Computed values

## CsHg(NO3)Cl2 (space group P63/mmc)
r2SCAN+rVV10 results
density-of-states mass of the electrons: 1.09 mₑ
density-of-states mass of the holes: 30.09 mₑ
electrons' least distance to the next band, among the states near their edge: 0.22 eV
electron mass in the lightest direction: 0.80 mₑ
electron mass in the heaviest direction: 1.38 mₑ
distance from the electrons' edge to the other spin's: 0.00 eV